Calculated properties

- amorphous In-Ga-Zn oxide (In:Ga:Zn = 5:1:3), O atom (bonded to 2 In and 1 Zn at 2.00 to 2.05 Å), defect-free, quenched sample 2: LAK on r2SCAN geometries (remark: such values missed their lab check; a learned potential made the glass; the sign means little, as η is near 1) C_Q(¹⁷O) -3.39 MHz
- an isolated pair of neutral Zn and Au atoms, lowest electronic state found, spin-unrestricted: scalar-relativistic ωB97M-V (remark: unlike r2SCAN's) number of spin-up minus spin-down electrons with the atoms 0.45 Å apart 1
- P42/nmc tetragonal HfO2, Mg on 6.25% of cation sites, compensating O vacancies on 3.12% of O sites, fully relaxed, single Hf30Mg2O62 SQS: HSE06 on r2SCAN+rVV10 geometries (remark: not checked against measurements; the tetragonal cell is distorted, and is tetragonal only on average) highest occupied level relative to that of the polar Pca2_1 phase, aligned at the anions -0.11 eV, ΔEC relative to the polar Pca21 phase (aligned at the anions) 0.49 eV
- amorphous InGaZnO4, O atom (bonded to 3 Ga at 1.85 to 1.99 Å), no defects, quench #2: DFT-r2SCAN (remark: such values missed their lab check; a learned potential made the glass) C_Q(¹⁷O) -2.87 MHz, EFG tensor asymmetry 0.83
- C2H4* → CH2CH* + H* on Al/Co-terminated CoAl(110): RPBE//rev-vdW-DF2 (remark: not checked against measurements) ΔE of reaction with adsorbates at infinite separation -0.16 eV
- adlayer of ScCp on Al/Sc-terminated Al3Sc(111), supercell area of 2.03 nm²: rev-vdW-DF2 (remark: the surface itself rearranges; at best metastable in rev-vdW-DF2) work function at a coverage of 4.9 per nm² 2.80 eV, average Bader charge per adsorbate at a coverage of 4.9 nm⁻² 0.31 e
- dissociative attachment of a free electron to CrCl2 (gas phase, products CrCl⁻ and Cl): r2SCAN-D4//ωB97X-D3(BJ) (remark: not checked against measurements; a ground state's spin is unsure) thermochemical onset at 0 K 2.65 eV
- gas-phase silylation Ni(CH2CHCH2)Cp + Si2H6 → Ni(SiH3)Cp + SiH3CH2CHCH2: transition-state theory with Eckart tunneling on r2SCAN-D4//ωB97X-D3(BJ) (remark: not checked against measurements; needs a change of spin, so may be far slower) log10 of the high-pressure-limit rate constant (cm³ molecule⁻¹ s⁻¹) for the singlet pathway at 100 °C -22.7, log10 of the high-pressure-limit rate constant (cm³ molecule⁻¹ s⁻¹) for the singlet pathway at 200 °C -21.0, log10 of the high-pressure-limit rate constant (cm³ molecule⁻¹ s⁻¹) for the singlet pathway at 300 °C -19.8, log10 of the high-pressure-limit rate constant (cm³ molecule⁻¹ s⁻¹) for the singlet pathway at 400 °C -19.0
- amorphous In-Ga-Zn oxide (In:Ga:Zn = 10:1:1), In atom (bonded to 6 O; to 5 O without the defect; 3.52 Å from the defect) at an O vacancy (charge +2; the missing O was bonded to 3 In; nearest metals In at 2.3 Å, In at 2.3 Å, In at 2.5 Å, In at 3.1 Å and In at 3.2 Å): DFT-r2SCAN (remark: such values missed their lab check, which had only other elements; a learned potential made the glass) quadrupole coupling constant C_Q of ¹¹⁵In -109 MHz, EFG tensor asymmetry 0.21
- Sb on the Si site at the (101) twin boundary in C54 TiSi2, replacing Si at 2.0 Å from the GB plane, one solute per 0.80 nm² of boundary, axes chosen so that a < b < c: DFT-r2SCAN (remark: not checked against measurements) ΔE_seg from a substitutional site in bulk TiSi2 (negative = attractive) 0.30 eV
- gaseous AsClBr2, name: dibromochloroarsine: ωB97M-V//ωB97X-D3(BJ) E(cation, optimized) − E(cation, neutral geometry) -0.37 eV, change in anion energy upon geometry optimization from the neutral structure -1.46 eV
- 2H-stacked MoS2 (P63/mmc) in which niobium substitutes for 2% of the molybdenum atoms (impurity density 3.7×10²⁰ cm⁻³), bulk layered host at its undoped r2SCAN+rVV10 lattice constants, regularly spaced neutral dopants, without spin-orbit effects: TASK on r2SCAN+rVV10 geometries (remark: not checked against measurements) Fermi-surface band velocity as a fraction of the undoped band's, corrected for folding by the dopant superlattice 0.98, retained spectral weight (unfolded band, Fermi surface) 88 %, Nb-derived fraction of the band at the Fermi level EF 3.4 %, replaced-atom character of the undoped band at the Fermi surface 1.4 %
- Ti(CH3CH(CH3)O)4 adsorbed on Al-terminated Al3Ti(110) precovered with 5.9 CH3 per nm², supercell area of 1.87 nm²: RPBE//rev-vdW-DF2 (remark: the same calculation in rev-vdW-DF2 missed its lab check on clean surfaces; an adsorbed state may be short-lived) E_ads (negative if bound) 0.54 eV
- interstitial O near the a-HfO2/a-SiO2 interface, 2.2 Å into the amorphous SiO2 from interface 2, bonded to 1 O + 1 Si at charge 0, bonded to 1 Hf + 1 Si at charge -2: DFT-r2SCAN (remark: one site in one model; includes a wider rearrangement of the stack; the defect moves or rebonds away from this site; not converged with the cell's size; the same calculation in HSE06 missed its lab check) effective electron correlation energy, U_eff, of the defect in charge state -1 -0.30 eV
- amorphous multicomponent oxide with In, Ga and Zn cations in a mole ratio of 3:2:1, In atom (neighbours O at 2.12, 2.15, 2.21 and 2.28 Å; H at 1.73 Å; nearest metal In at 3.28 Å; 1.73 Å from the defect) at interstitial H (charge -1; as H on metal; nearest metals In at 1.7 Å, Zn at 2.8 Å, In at 3.1 Å, Ga at 3.2 Å and Ga at 3.2 Å): r2SCAN ΔSCF (remark: not checked against measurements; a learned potential made the glass; usually not the lowest form at this charge; without the cell's charged background, about 0.2 eV higher per unit of positive charge) In 3d core-level shift (CLS) from the mean In binding energy in the pristine film -0.44 eV
- amorphous oxide of Ga and Zn in the atomic ratio 5:1, O atom (bonded to 2 Ga and 1 Zn; 3.86 Å from the defect) at an O vacancy (charge +2; the missing O was bonded to 2 Ga and 2 Zn; nearest metals Ga at 2.2 Å, Ga at 2.4 Å, Zn at 2.5 Å, Zn at 2.7 Å and Ga at 3.0 Å): DFT-r2SCAN (remark: not checked against measurements; a learned potential made the glass; includes a lasting rearrangement of the glass; without the cell's charged background, about 0.2 eV higher per unit of positive charge; with the core hole its sign may differ) initial-state O 1s core-level binding energy shift relative to the O average in the defect-free film 0.37 eV, defect-induced initial-state shift in the O 1s binding energy of the same atom 0.13 eV
- HfO2, tetragonal, S.G. P42/nmc, 12.5% of cation sites occupied by Ce, epitaxial constraint: polar phase (111), biaxial strain 0%, orientation of lowest energy for this phase, 1 SQS, Hf28Ce4O64: r2SCAN+rVV10 (remark: the tetragonal cell is distorted, and is tetragonal only on average) effective coordination number of cerium 7.6, mean interatomic distance from Ce to its bonded neighbors 2.311 Å, effective coordination number of hafnium 6.7, mean interatomic distance from Hf to its bonded neighbors 2.134 Å, effective coordination number of oxygen 3.4, mean interatomic distance from O to its bonded neighbors 2.152 Å
- the reaction WCl5* → WCl4* + Cl* on Si-terminated tetragonal WSi2(112) precovered with 14.5 Si per nm², 1.24 nm² cell: harmonic transition-state theory on rev-vdW-DF2 (remark: this method missed its lab check on clean surfaces' barriers; the search may have missed a lower arrangement of the layer) log10(kf/s⁻¹) at 200 °C 10.8, log10(kf/s⁻¹) at 300 °C 11.2, log10(kf/s⁻¹) at 400 °C 11.4, log10 of the reaction probability per gas-surface collision at 300 °C 0.0
- amorphous Ta2O5 with 4.7 OH per nm², N atom (in C6H18N3Ti; bonded to 2 C and Ti; accepting an H bond from O; one of 3 alike) of the adsorbed product of the step O-H* + Ti(NMe2)4 → O-Ti(NMe2)3* + HNMe2, coverage 0.79 per nm²: r2SCAN ΔSCF on r2SCAN+rVV10 geometries (remark: its lab check passed, but had no case like this; one small patch, and a learned potential made the glass; the surface is metastable, as it has a lower form; the product may have lower forms) EB(N 1s) (adsorbate-free surface E_vac = 0, calibrated to one experimental line) 402.30 eV
- ScFeB4 (Pbam), r2SCAN-relaxed structure, c < a < b: LAK + Boltzmann transport with a constant mean free path (remark: not checked against measurements) transverse Lorentz-force magnetoresistance Δρ/ρ (mean over three axes, B × MFP = 100 T nm) 1.1 %, transverse Lorentz-force magnetoresistance Δρ/ρ (mean over three axes, B × MFP = 1000 T nm) 34 %, ordinary (orbital) longitudinal magnetoresistance averaged over three axes at a field–mean-free-path product of 100 T nm 0.33 %, ordinary (orbital) longitudinal magnetoresistance averaged over three axes at a field–mean-free-path product of 1000 T nm 7.2 %
- Ni(PF3)* → Ni* + PF3* on the Ni/Si-terminated NiSi(111) surface: harmonic transition-state theory on r2SCAN+rVV10//rev-vdW-DF2 (remark: the same calculation in rev-vdW-DF2 missed its lab check on barriers) log10(kf/s⁻¹) at 200 °C 1.7, log10(kf/s⁻¹) at 300 °C 3.6, log10(kf/s⁻¹) at 400 °C 4.9, log10 kb (s⁻¹ per site, unit coverages) at 300 °C 11.3
- 2×1 reconstruction of the Si0.5Ge0.5 (100) surface terminated with one chlorine per dimerized atom, reaction B2H6 → B2H5* + H*, supercell area 1.22 nm², p_gas = 10 Pa: transition-state theory on ωB97M-V//r2SCAN+rVV10 (remark: r2SCAN+rVV10 missed its lab check on sticking probabilities; a lower path may exist; one random arrangement of the alloy; the product can fall back, so it assumes a further step that takes 1 s; with estimated vibrations) log10 of the net rate per site in s⁻¹ at 150 °C, ignoring competing reactions -22.1, log10 of the net rate per site in s⁻¹ at 250 °C, ignoring competing reactions -17.8, log10 of the net rate per site in s⁻¹ at 350 °C, ignoring competing reactions -16.5, log10 of the net rate per site in s⁻¹ at 450 °C, ignoring competing reactions -15.8
- solid Ta(dmamp)2(NtBu)Cl, P21/c molecular crystal with 4 formula units in the primitive unit cell: rev-vdW-DF2 density ρ 1.619 g/cc, lattice constant along the unique axis 13.099 Å
- a shorted capacitor of tetragonal (P4mm) KNbO3 (001) between SrO-ended SrVO3(001) electrodes, 17 cation planes thick, ending in NbO2, cubic perovskite SrVO3 strained to fit the film, abrupt single-domain model, planes counted from the interface that the polarization points away from: r2SCAN+rVV10 (remark: not checked against measurements) layer-projected DOS at the Fermi energy, cation layer 13 0.70 per eV per cation, layer-projected DOS at the Fermi energy, cation layer 14 0.010 per eV per cation, layer-projected DOS at the Fermi energy, cation layer 15 0.73 per eV per cation, layer-projected DOS at the Fermi energy, cation layer 16 0.011 per eV per cation, layer-projected DOS at the Fermi energy, cation layer 17 0.86 per eV per cation
- Si₂Ge≡Si• centre near the HfO2/SiO2/Si0.75Ge0.25(001) interface, Si0.75Ge0.25 pseudomorphically strained to Si, 0.4 Å into the Si0.75Ge0.25 from interface 1, the upper (001) face of Si0.75Ge0.25 against SiO2, total charge 0, reaction: Si• + H2O → Si-OH + H: r2SCAN + harmonic transition-state theory (remark: one path at one site in one model; the released atom ends up bonded, not free; an end point may not be fully relaxed; the start differs between HSE06 and r2SCAN; only H's modes are counted; no tunnelling; not checked against measurements) hydrogen/deuterium rate ratio of the forward reaction at 125 °C 7.7, hydrogen/deuterium rate ratio of the forward reaction at 400 °C 3.3
- cluster of 2 Ir atoms on α-cristobalite SiO2(101) terminated by 2.4 OSi(CH3)3 and 2.4 OH groups per square nanometer, lowest-lying isomer found, unreacted with the support: rev-vdW-DF2 (remark: the same calculation in r2SCAN+rVV10 missed its lab check; may include a change of the surface itself; an atom lies within the surface; rests on an intact structure that is metastable against reacting with the surface) island binding energy per atom with respect to well-separated adatoms (> 0 if bound) 1.07 eV, E_(N−1) + E1 − EN (adsorbed clusters and isolated adatom) 2.14 eV, energy per metal atom referenced to the bulk phase of the metal 4.68 eV, average binding energy per atom of the supported cluster, free-atom reference (positive = bound) 3.03 eV
- V_O+2H complex in a-GaZnO (Ga:Zn = 1:2), mean across sites: HSE06 (relaxed in HSE06) + transition-state theory with r2SCAN prefactors (remark: a learned potential made the glass; not checked against measurements) log₁₀(k/s⁻¹), 2 M–H → M–H + hydroxyl via the lowest barrier, charge state 0, 100 °C -6.1, log₁₀(k/s⁻¹), 2 M–H → M–H + hydroxyl via the lowest barrier, charge state 0, 250 °C -0.7, log₁₀(k/s⁻¹), 2 M–H → M–H + hydroxyl via the lowest barrier, charge state 0, 400 °C 2.4
- the reaction Zn(C2H5)Cl* → Zn(C2H5)* + Cl* on Rh(111): harmonic transition-state theory on RPBE//rev-vdW-DF2 (remark: no saddle, as the path falls straight to the products; a reactant or product has no intact minimum) log10 kb (s⁻¹ per site, unit coverages) at 300 °C 9.0
- gas-phase bond fission of MoI2 yielding MoI + I: ωB97M-V//ωB97X-D3(BJ) (remark: not checked against measurements) bond dissociation energy at 0 K 2.46 eV
- amorphous multicomponent oxide with In, Ga and Zn cations in a mole ratio of 2:1:3, O vacancy (charge +1; the missing O was bonded to 3 In and 1 Zn; nearest metals In at 2.3 Å, In at 2.4 Å, Zn at 2.5 Å, In at 2.8 Å and Ga at 3.0 Å): DFT-HSE06 (remark: not checked against measurements; a learned potential made the glass) relative energy E_rel (zero at the mean of the two neighboring charge states, positive for a never-stable form) 1.28 eV
- CH2C(O)O(a) → CH2(a) + CO2(a) on the ruthenium (0001) surface: RPBE//rev-vdW-DF2 (remark: not checked against measurements) ΔE of reaction with adsorbates at infinite separation 0.34 eV
- Ta (tantalum) (Im-3m), unsupported nanowire of diameter 0.44 nm with its axis along [110], made, 4 atoms per unit cell, T = 300 K, transport along the wire axis: DFT-r2SCAN (remark: not checked against measurements; magnetic here, unlike the bulk, perhaps spuriously; another spin state competes) G_ball 1.98 G₀, area-normalized ballistic conductance 0.989 ×10¹⁵ S/m², ballistic conductance per unit area normalised by its bulk value 0.581, relative conductivity σ/σ_bulk (constant-τ approximation, same τ for both) 0.539